zinc-blende SiGe, Ag_Si defect, an ordered alloy, charge -1, spin 1, about C3v symmetry, nucleus: Ge with 3 Si at 2.36 to 2.39 Å and 1 Ag at 2.50 Å, 2.5 Å from the atom with the most spin, mean of 3 alike by r2SCAN on HSE06 geometries (remark: the ground state is unsure; the isotropic part lacks core polarization) → isotropic ⁷³Ge hyperfine coupling a -29.7 MHz, axial ⁷³Ge hyperfine coupling b (A∥ = a + 2b) -6.72 MHz
alpha-alumina [R3̄c], Ge_Al–Mg_Al pair, charge +1, spin 1/2, about C1 symmetry, nucleus: Ge with 6 O at 1.86 to 1.95 Å, part of the defect, 4.0 Å from the atom with the most spin by PBEsol on HSE06 geometries (remark: HSE06, which gave the structure, may spread the hole too far; the isotropic part lacks core polarization) → isotropic ⁷³Ge hyperfine coupling a 0.06 MHz, axial ⁷³Ge hyperfine coupling b (A∥ = a + 2b) -0.02 MHz
rutile germanium dioxide [P4₂/mnm], As_Ge defect, charge 0, spin 1/2, about D2h symmetry, nucleus: Ge with 6 O at 1.88 to 1.91 Å, 3.45 Å from the atom with the most spin, mean of 4 alike by r2SCAN on HSE06 geometries (remark: this charge is never the stable one; the isotropic part lacks core polarization) → isotropic ⁷³Ge hyperfine coupling a -20.6 MHz, axial ⁷³Ge hyperfine coupling b (A∥ = a + 2b) -0.23 MHz
germanium, Tiᵢ defect, at the measured lattice, charge +2, spin 1, about C3v symmetry, nucleus: Ge with 4 Ge at 2.44 to 2.52 Å and 1 Ti at 2.92 Å, 2.92 Å from the atom with the most spin, mean of 3 alike by DD-PBE0 on HSE06 geometries (remark: the isotropic part lacks core polarization) → isotropic ⁷³Ge hyperfine coupling a -0.70 MHz, axial ⁷³Ge hyperfine coupling b (A∥ = a + 2b) -2.07 MHz
cubic Y2O3 [Ia-3], Ge on Y's site next to a vacancy of O, charge -2, spin 1/2, on the Y site with 6 O at a mean 2.28 Å, about C1 symmetry, nucleus: Ge with 1 O at 1.93 Å and 1 Y at 2.94 Å, part of the defect and with the most spin by r2SCAN on HSE06 geometries (remark: the isotropic part lacks core polarization) → isotropic ⁷³Ge hyperfine coupling a -93.2 MHz, axial ⁷³Ge hyperfine coupling b (A∥ = a + 2b) -30.3 MHz